Relaxed structures from a DFT study of the aqueous equilibrium [Ru(C3H4N2)2(H2O)4]³⁺ ⇌ [Ru(C3H4N2)2(OH)(H2O)3]²⁺ + H⁺; ligand, in any protonation state: pyrazole

They can include metastable forms and fragments. Learned potentials proposed many of the starting structures.

A dissolved species (6 C, 15 H, 4 N, 4 O and 1 Ru atoms, charge +2, doublet), relaxed in B3LYP-D4 in a continuum of water:
30
pbc="F F F"
Ru 0.772 -0.589 -0.203
C -0.815 2.618 -2.311
C -1.829 1.732 -2.654
C -1.483 0.519 -2.031
N -0.334 0.67 -1.358
N 0.057 1.943 -1.537
H -0.648 3.665 -2.558
H -2.701 1.932 -3.271
H -2.003 -0.436 -2.028
C -0.764 -0.124 3.613
C -1.635 0.772 2.997
C -1.272 0.765 1.645
N -0.246 -0.084 1.455
N 0.048 -0.611 2.661
H -0.666 -0.445 4.648
H -2.426 1.351 3.466
H -1.693 1.318 0.809
O 1.735 -1.281 -1.958
O -0.587 -2.212 -0.474
O 2.036 0.857 -0.029
O 1.977 -1.882 1.022
H 2.676 0.701 0.686
H 2.919 -1.64 1.048
H -0.876 -2.403 -1.383
H 2.665 -1.544 -1.846
H 0.809 -1.287 2.739
H 0.925 2.25 -1.094
H -0.308 -3.062 -0.093
H 1.715 -0.675 -2.718
H 1.954 -2.818 0.758

A dissolved species (6 C, 15 H, 4 N, 4 O and 1 Ru atoms, charge +2, doublet), relaxed in B3LYP-D4 in a continuum of water:
30
pbc="F F F"
Ru -0.488 0.192 -0.845
C 1.081 2.741 2.036
C 2.308 2.444 1.453
C 2.01 1.562 0.399
N 0.688 1.345 0.352
N 0.141 2.063 1.348
H 0.809 3.376 2.875
H 3.286 2.813 1.748
H 2.674 1.077 -0.312
C -0.731 -3.441 1.128
C 0.143 -2.842 2.034
C 0.364 -1.553 1.533
N -0.331 -1.384 0.393
N -0.988 -2.539 0.166
H -1.18 -4.431 1.101
H 0.562 -3.282 2.935
H 0.981 -0.75 1.926
O 1.18 -0.576 -1.941
O -0.512 1.768 -2.258
O -1.774 -1.007 -2.083
O -1.995 0.944 0.094
H 0.955 -1.142 -2.698
H -0.318 2.654 -1.906
H -1.433 -1.167 -2.98
H -2.81 0.439 -0.058
H -1.583 -2.622 -0.66
H 1.828 0.07 -2.269
H -0.873 2.03 1.469
H -2.665 -0.637 -2.203
H -1.33 1.855 -2.776

A dissolved species (6 C, 15 H, 4 N, 4 O and 1 Ru atoms, charge +2, doublet), relaxed in B3LYP-D4 in a continuum of water:
30
pbc="F F F"
Ru 0.002 -0.604 0.788
C -3.076 -0.513 -1.977
C -2.257 0.396 -2.644
C -1.111 0.511 -1.846
N -1.231 -0.28 -0.764
N -2.429 -0.892 -0.863
H -4.061 -0.911 -2.214
H -2.464 0.906 -3.581
H -0.22 1.115 -1.992
C 3.199 1.118 -1.229
C 2.781 2.301 -0.628
C 1.661 1.944 0.144
N 1.422 0.632 0.015
N 2.36 0.147 -0.818
H 4.02 0.897 -1.907
H 3.224 3.287 -0.733
H 1.022 2.563 0.769
O -0.979 0.978 1.833
O 1.224 -0.861 2.501
O 0.933 -2.044 -0.096
O -1.473 -1.953 1.584
H 0.401 -2.856 -0.132
H 0.755 -1.119 3.313
H -0.427 1.591 2.346
H -1.824 -1.695 2.454
H 2.344 -0.851 -1.036
H -2.719 -1.544 -0.133
H 1.788 -0.105 2.74
H -1.157 -2.868 1.689
H -1.706 0.709 2.419

A dissolved species with 12 outer waters (6 C, 39 H, 4 N, 16 O and 1 Ru atoms, charge +2, doublet), relaxed in B3LYP-D4 in a continuum of water:
66
pbc="F F F"
Ru 0.186 -0.327 0.446
C 0.984 3.251 2.433
C 2.307 3.003 2.087
C 2.276 1.794 1.368
N 1.016 1.348 1.281
N 0.249 2.239 1.932
H 0.516 4.06 2.989
H 3.177 3.609 2.323
H 3.09 1.237 0.913
C 0.086 -3.038 3.564
C 0.749 -2.041 4.281
C 0.929 -0.994 3.368
N 0.408 -1.336 2.177
N -0.097 -2.578 2.318
H -0.258 -4.029 3.852
H 1.06 -2.073 5.321
H 1.398 -0.023 3.507
O 2.026 -1.056 -0.224
O -0.029 0.621 -1.411
O -0.705 -2.099 -0.347
O -1.565 0.381 1.012
H 1.898 -1.785 -0.887
H 0.363 1.545 -1.444
H -0.152 -2.486 -1.072
H -2.27 -0.215 0.717
H -0.543 -3.014 1.507
H 2.705 -0.433 -0.621
H -0.754 2.073 2.003
H -1.644 -1.989 -0.685
H -0.981 0.69 -1.712
O -4.231 -1.685 1.519
H -3.709 -1.258 2.238
H -5.13 -1.337 1.624
O 1.22 -2.809 -2.076
H 1.577 -3.677 -2.381
H 1.195 -2.199 -2.847
O -3.216 -1.735 -1.084
H -3.167 -0.827 -1.455
H -3.661 -1.66 -0.208
O 2.659 1.708 -3.467
H 2.046 2.283 -2.964
H 2.109 0.937 -3.726
O 1.012 -0.581 -3.697
H 0.331 -0.571 -4.387
H 0.579 -0.192 -2.901
O 1.039 3.041 -1.541
H 0.297 3.654 -1.283
H 1.704 3.144 -0.842
O 3.861 0.497 -1.326
H 3.484 0.946 -2.127
H 4.59 -0.048 -1.659
O -2.634 -0.342 3.422
H -2.049 -0.91 3.946
H -2.074 -0.005 2.682
O -1.026 4.538 -0.703
H -1.448 5.09 -1.378
H -1.704 3.86 -0.457
O 2.219 -5.222 -2.91
H 3.028 -5.476 -2.437
H 1.609 -5.961 -2.762
O -2.773 2.534 -0.052
H -3.572 2.734 0.458
H -2.313 1.795 0.432
O -2.597 0.791 -2.122
H -2.818 1.091 -3.017
H -2.863 1.519 -1.509
